Simulation summary

Compound	Symmetry	Functional	Result
BaMoCoP2	I-4m2	r2SCAN meta-GGA	average volume of barium atoms by Bader partitioning 25.8 Å3; average volume of molybdenum atoms by Bader partitioning 15.6 Å3; average volume of cobalt atoms by Bader partitioning 12.9 Å3; average volume of phosphorus atoms by Bader partitioning 22.5 Å3
AgAl2	P3m1, no. 156	r2SCAN meta-GGA	average volume of silver atoms by Bader partitioning 19.9 Å3; average volume of aluminum atoms by Bader partitioning 14.6 Å3
Sc5MgZr4	P4/mmm, no. 123	r2SCAN meta-GGA	average volume of scandium atoms by Bader partitioning 15.6 Å3; average volume of magnesium atoms by Bader partitioning 26.8 Å3; average volume of zirconium atoms by Bader partitioning 33.3 Å3
Ca4LaAg5	P4/mmm, no. 123	r2SCAN meta-GGA	average volume of calcium atoms by Bader partitioning 15.2 Å3; average volume of lanthanum atoms by Bader partitioning 24.7 Å3; average volume of silver atoms by Bader partitioning 34.0 Å3
Ti2PtCu	I4/mmm, no. 139	r2SCAN meta-GGA	average volume of titanium atoms by Bader partitioning 10.5 Å3; average volume of platinum atoms by Bader partitioning 23.4 Å3; average volume of copper atoms by Bader partitioning 14.8 Å3
Ca2Mg12Au7	P-6, no. 174	r2SCAN meta-GGA	average volume of calcium atoms by Bader partitioning 15.4 Å3; average volume of magnesium atoms by Bader partitioning 7.3 Å3; average volume of gold atoms by Bader partitioning 46.0 Å3
Ag2PbCdF6	P21/c, no. 14	r2SCAN meta-GGA	average volume of silver atoms by Bader partitioning 19.6 Å3; average volume of lead atoms by Bader partitioning 20.7 Å3; average volume of cadmium atoms by Bader partitioning 14.1 Å3; average volume of fluorine atoms by Bader partitioning 14.2 Å3
La7Ru2Ge2	Imm2, no. 44	r2SCAN meta-GGA	average volume of lanthanum atoms by Bader partitioning 25.9 Å3; average volume of ruthenium atoms by Bader partitioning 31.8 Å3; average volume of germanium atoms by Bader partitioning 34.4 Å3
MgZn11Ga	C2/m, no. 12	r2SCAN meta-GGA	average volume of magnesium atoms by Bader partitioning 7.2 Å3; average volume of zinc atoms by Bader partitioning 15.8 Å3; average volume of gallium atoms by Bader partitioning 17.1 Å3
CsRuH2F8	C2/m, no. 12	r2SCAN meta-GGA	average volume of cesium atoms by Bader partitioning 36.6 Å3; average volume of ruthenium atoms by Bader partitioning 9.3 Å3; average volume of hydrogen atoms by Bader partitioning 1.1 Å3; average volume of fluorine atoms by Bader partitioning 16.3 Å3
ScMg4Rh5	P4/mmm, no. 123	r2SCAN meta-GGA	average volume of scandium atoms by Bader partitioning 9.7 Å3; average volume of magnesium atoms by Bader partitioning 5.2 Å3; average volume of rhodium atoms by Bader partitioning 24.1 Å3
HfTi2Ni3PdAs4	Pm, no. 6	r2SCAN meta-GGA	average volume of hafnium atoms by Bader partitioning 13.3 Å3; average volume of titanium atoms by Bader partitioning 10.2 Å3; average volume of nickel atoms by Bader partitioning 12.8 Å3; average volume of palladium atoms by Bader partitioning 17.7 Å3; average volume of arsenic atoms by Bader partitioning 20.0 Å3
Pt3Zn2Al	P-3m1, no. 164	r2SCAN meta-GGA	average volume of platinum atoms by Bader partitioning 20.2 Å3; average volume of zinc atoms by Bader partitioning 10.0 Å3; average volume of aluminum atoms by Bader partitioning 4.9 Å3
Ti4SnC2S	P-6m2, no. 187	r2SCAN meta-GGA	average volume of titanium atoms by Bader partitioning 9.3 Å3; average volume of tin atoms by Bader partitioning 26.1 Å3; average volume of carbon atoms by Bader partitioning 13.7 Å3; average volume of sulfur atoms by Bader partitioning 18.7 Å3
RbNaB2Cl8	R-3m	r²SCAN+rVV10	average volume of rubidium atoms by Bader partitioning 29.4 Å3; average volume of sodium atoms by Bader partitioning 10.3 Å3; average volume of boron atoms by Bader partitioning 2.4 Å3; average volume of chlorine atoms by Bader partitioning 29.8 Å3
TiNb2S4	C2/m, no. 12	r2SCAN meta-GGA	average volume of titanium atoms by Bader partitioning 9.9 Å3; average volume of niobium atoms by Bader partitioning 13.3 Å3; average volume of sulfur atoms by Bader partitioning 21.7 Å3